Relaxed structures from a DFT study of the aqueous oxidation of the Ge-Ge bond of Ge(OH)3-GeH3 (a cluster model of germanium) by H2O2 with HCl; 3 further explicit waters, its parts already together, multistep oxidation

They can include metastable forms and fragments. Learned potentials proposed many of the starting structures.

The reactants' complex (1 Cl, 2 Ge, 15 H and 8 O atoms, singlet), relaxed in B3LYP-D4 in a continuum of water:
26
pbc="F F F"
O -0.046 1.074 -1.044
Ge 0.141 1.391 0.739
O -1.538 1.949 1.111
O 0.193 -0.237 1.536
Ge 2.025 2.873 1.191
O -2.565 -0.084 -1.201
O -3.441 0.602 -0.284
Cl 3.108 -1.056 0.795
O -1.436 -2.005 0.277
O 1.588 -0.783 -1.76
O 0.079 -2.818 -1.816
H -0.95 0.714 -1.23
H -1.696 2.119 2.054
H 1.108 -0.605 1.457
H 3.03 2.669 0.052
H 2.605 2.466 2.549
H 1.474 4.304 1.211
H -2.266 -0.878 -0.675
H -2.806 1.133 0.268
H -0.495 -2.663 -1.022
H -1.928 -2.565 0.896
H -0.854 -1.414 0.826
H 1.003 -1.644 -1.814
H 2.166 -0.886 -0.93
H 0.94 -0.013 -1.546
H 0.558 -3.643 -1.642

The products' complex (1 Cl, 2 Ge, 15 H and 8 O atoms, singlet), relaxed in B3LYP-D4 in a continuum of water:
26
pbc="F F F"
O 1.409 -1.412 -2.799
Ge 0.283 -0.86 -1.546
O 0.218 0.923 -1.599
O -1.301 -1.597 -1.796
Ge 2.697 -1.491 0.565
O -0.851 -0.721 1.938
O 0.952 -1.4 -0.002
Cl -2.413 2.312 -0.516
O 1.644 2.021 0.488
O -2.96 -0.678 0.167
O -0.536 1.76 1.802
H 1.238 -1.011 -3.667
H -0.657 1.295 -1.322
H -1.956 -1.317 -1.105
H 3.522 -0.554 -0.326
H 3.105 -2.963 0.417
H 2.627 -1.035 2.026
H -1.691 -0.825 1.431
H -0.159 -1.055 1.314
H -1.212 2.026 1.106
H 1.276 1.682 -0.364
H 1.895 2.942 0.321
H -3.888 -0.949 0.243
H -2.969 0.287 -0.04
H 0.377 1.909 1.348
H -0.652 0.709 1.913

An intermediate (1 Cl, 2 Ge, 15 H and 8 O atoms, singlet), relaxed in B3LYP-D4 in a continuum of water:
26
pbc="F F F"
O -0.896 1.5 -0.259
Ge -0.664 1.369 1.727
O -0.222 -0.629 1.619
O -2.493 1.005 1.812
Ge 2.747 1.916 -0.893
O -2.803 -0.187 -1.119
O -3.802 -0.297 -0.086
Cl 1.651 -2.005 -1.8
O -1.116 -2.123 -0.422
O 1.26 1.082 -1.576
O 2.289 -1.297 1.193
H -1.624 0.928 -0.639
H 0.763 -0.833 1.521
H -2.84 1.049 2.718
H 2.551 3.382 -1.292
H 3.967 1.26 -1.555
H 2.731 1.717 0.631
H -2.24 -0.997 -0.969
H -3.369 0.18 0.684
H -0.265 -2.174 -0.929
H -1.39 -3.038 -0.255
H -0.668 -1.177 0.911
H 2.21 -1.539 0.239
H -0.042 1.327 -0.803
H 1.388 0.105 -1.665
H 2.878 -0.525 1.207

An intermediate (1 Cl, 2 Ge, 15 H and 8 O atoms, singlet), relaxed in B3LYP-D4 in a continuum of water:
26
pbc="F F F"
O -2.358 -0.371 1.379
Ge -0.747 0.191 0.811
O -0.065 -1.259 2.496
O 0.005 -1.015 -0.334
Ge 0.783 1.746 1.888
O -2.722 0.983 -1.087
O -1.455 1.413 -0.529
Cl -1.411 -0.923 -3.212
O 2.132 0.409 -1.452
O 1.655 -2.74 0.994
O 0.143 1.563 -2.522
H -3.024 -0.057 0.739
H -0.821 -1.795 2.785
H -0.464 -1.074 -1.2
H 0.227 2.054 3.283
H 0.862 3.01 1.021
H 2.141 1.037 1.968
H -2.451 0.347 -1.8
H 2.585 0.939 -0.776
H 0.593 -1.905 2.128
H 1.028 1.183 -2.126
H 1.554 -0.216 -0.952
H 1.447 -3.682 0.895
H 1.119 -2.28 0.307
H -0.275 0.782 -3.001
H -0.481 1.661 -1.705

An intermediate (1 Cl, 2 Ge, 15 H and 8 O atoms, singlet), relaxed in B3LYP-D4 in a continuum of water:
26
pbc="F F F"
O -1.067 1.406 -0.756
Ge -0.596 1.653 1.289
O -0.168 -0.17 1.532
O -2.393 1.273 1.723
Ge 3.557 1.493 0.999
O -2.99 -0.525 -0.916
O -3.839 -0.364 0.239
Cl 3.135 -0.699 0.998
O -1.098 -2.125 0.023
O 0.982 0.562 -2.204
O 0.855 -2.141 -1.901
H -1.79 0.735 -0.888
H 0.796 -0.3 1.506
H -2.888 2.094 1.875
H 5.065 1.587 0.756
H 3.114 1.967 2.385
H 2.707 2.057 -0.141
H -2.362 -1.25 -0.627
H -3.311 0.269 0.818
H 0.177 -2.235 -1.188
H -1.32 -2.901 0.56
H -0.76 -1.424 0.659
H 1.006 -0.424 -2.096
H 1.807 0.884 -1.808
H -0.283 1.099 -1.309
H 1.665 -2.522 -1.53

An intermediate (1 Cl, 2 Ge, 15 H and 8 O atoms, singlet), relaxed in B3LYP-D4 in a continuum of water:
26
pbc="F F F"
O -0.571 0.252 1.543
Ge -1.64 1.498 0.343
O -3.2 0.494 0.59
O -1.332 0.351 -1.282
Ge 2.368 0.59 -0.849
O 1.019 0.291 -2.246
O 1 1.442 -3.128
Cl 4.172 0.851 1.183
O -2.671 -1.882 -0.553
O -0.322 -2.263 0.814
O 1.529 1.242 2.771
H -0.429 -0.711 1.273
H -3.736 0.828 1.327
H -1.716 -0.563 -1.224
H 3.573 0.732 -1.777
H 1.755 1.861 -0.267
H 2.065 -0.761 -0.206
H -3.344 -2.362 -1.059
H 1.43 1.094 -3.929
H -3.138 -1.182 -0.034
H 0.408 -2.325 0.179
H 0.269 0.612 1.967
H -0.378 0.299 -1.668
H -1.142 -2.325 0.272
H 1.634 0.83 3.643
H 2.398 1.108 2.317

An intermediate (1 Cl, 2 Ge, 15 H and 8 O atoms, singlet), relaxed in B3LYP-D4 in a continuum of water:
26
pbc="F F F"
O 0.322 -1.695 -0.197
Ge -1.689 -1.616 -0.057
O -1.521 0.385 0.458
O -1.822 -1.246 -1.872
Ge 0.577 -1.533 3.644
O 1.206 -0.684 2.101
O 0.623 0.647 2.08
Cl 2.228 2.155 0
O 1.624 -0.295 -1.928
O -0.528 0.625 -3.355
O -0.681 2.339 -1.161
H 0.727 -1.395 0.669
H -1.292 1.067 -0.242
H -1.059 -0.073 -2.899
H 1.107 -0.702 4.816
H -0.95 -1.529 3.524
H 1.228 -2.907 3.474
H -0.811 0.503 1.15
H 1.231 1.131 1.443
H -1.103 3.197 -0.997
H 0.8 -1.15 -0.926
H -2.659 -1.582 -2.233
H 0.935 0.065 -2.542
H 0.24 2.42 -0.81
H 1.899 0.476 -1.381
H -0.633 1.396 -2.758

The products' complex (1 Cl, 2 Ge, 15 H and 8 O atoms, singlet), relaxed in B3LYP-D4 in a continuum of water:
26
pbc="F F F"
O 1.357 -1.075 -2.942
Ge 0.244 -0.704 -1.618
O 0.162 1.07 -1.622
O -1.319 -1.478 -1.897
Ge 2.644 -1.533 0.448
O -0.824 -0.705 1.8
O 0.888 -1.269 -0.056
Cl -2.482 2.297 -0.496
O 1.707 2.135 0.454
O -2.898 -0.674 0.226
O -0.543 1.788 1.948
H 1.59 -2.018 -2.983
H -0.709 1.424 -1.303
H -1.958 -1.288 -1.168
H 2.965 -2.99 0.093
H 2.611 -1.267 1.956
H 3.492 -0.526 -0.338
H -1.696 -0.782 1.289
H -0.111 -0.988 1.131
H -1.214 2.068 1.281
H 1.265 1.81 -0.364
H 1.936 3.059 0.27
H -3.796 -0.957 0.458
H -2.948 0.294 0.011
H 0.323 1.974 1.497
H -0.685 0.335 1.926

The reactants' complex (1 Cl, 2 Ge, 15 H and 8 O atoms, singlet), relaxed in B3LYP-D4 in a continuum of water:
26
pbc="F F F"
O -1.007 0.023 1.047
Ge -0.529 1.108 -0.322
O 0.346 2.538 0.614
O 0.992 0.449 -0.947
Ge -2.254 2.116 -1.724
O -1.757 -1.136 -1.56
O -2.339 -1.819 -0.433
Cl 2.653 -1.003 2.542
O 1.04 -3.115 0.915
O 0.691 -2.192 -1.575
O 2.123 1.98 2.234
H -1.637 0.45 1.652
H -0.24 3.203 1.015
H 0.937 -0.495 -1.239
H -2.185 3.632 -1.501
H -3.583 1.519 -1.254
H -1.91 1.725 -3.164
H -0.913 -1.643 -1.705
H 1.527 -3.946 1.02
H -1.958 -1.293 0.315
H 1.561 -2.448 1.43
H 0.873 -2.621 -0.694
H 1.192 -2.683 -2.242
H 2.966 2.369 1.95
H 1.124 2.284 1.321
H 2.289 0.996 2.303

An intermediate (1 Cl, 2 Ge, 15 H and 8 O atoms, singlet), relaxed in B3LYP-D4 in a continuum of water:
26
pbc="F F F"
O -3.342 -1.002 -0.208
Ge -1.73 -0.667 0.651
O -0.783 -0.069 -1.211
O -1.198 -2.442 0.387
Ge 3.832 0.083 0.776
O 1.41 -1.358 1.632
O 2.652 -1.541 0.956
Cl -2.798 3.736 0.075
O 1.356 -1.616 -1.839
O -4.846 1.401 -0.266
O -0.151 2.53 -0.986
H -3.894 -0.189 -0.203
H -0.492 0.884 -1.149
H -0.331 -2.569 0.805
H 4.981 -0.627 0.072
H 4.014 0.462 2.241
H 2.885 0.928 -0.062
H -4.211 2.149 -0.134
H 3.041 -2.388 1.273
H 1.971 -1.2 -2.463
H 1.882 -1.762 -1.035
H -5.468 1.473 0.474
H 0.511 2.662 -0.291
H 0.023 -0.607 -1.436
H -0.981 2.94 -0.628
H 1.667 -1.211 2.568

An intermediate (1 Cl, 2 Ge, 15 H and 8 O atoms, singlet), relaxed in B3LYP-D4 in a continuum of water:
26
pbc="F F F"
O -2.861 -0.101 -0.624
Ge -1.64 1.312 -1.035
O -0.347 0.174 -1.762
O -0.743 1.21 0.912
Ge 2.174 3.253 -0.662
O 2.048 0.561 -0.752
O 1.808 1.635 0.193
Cl -0.199 -3.073 -1.645
O -0.451 -1.226 2.077
O -2.175 -2.213 0.434
O 1.69 -1.87 0.632
H -3.727 0.229 -0.335
H -0.464 -0.797 -1.667
H -0.732 0.328 1.371
H 1.219 3.324 -1.858
H 3.652 3.185 -1.062
H 1.862 4.249 0.46
H 1.196 -2.332 -0.083
H 0.219 1.43 0.768
H 1.137 0.429 -1.18
H -0.379 -1.385 3.031
H 0.418 -1.492 1.656
H -1.559 -2.615 -0.259
H -1.559 -1.915 1.185
H -2.523 -1.292 -0.015
H 1.935 -1.01 0.222
